Calculated properties

According to r2SCAN+rVV10, a surface Cu atom (bonded to 9 Cu, and to Br and Hf of the adsorbate; 0.1 Å above the adsorbate-free surface's top heavy atom; one of 2 alike) beside intact adsorbed HfBr4 on clean (111) surface of copper (surface coverage 1.14 nm⁻²) has a shortest bond length Cu-Cu of 2.52 Å, a longest bond length Cu-Cu of 2.63 Å, a bond length Cu-Br (to the adsorbate) of 2.61 Å and a bond length Cu-Hf (to the adsorbate) of 3.23 Å.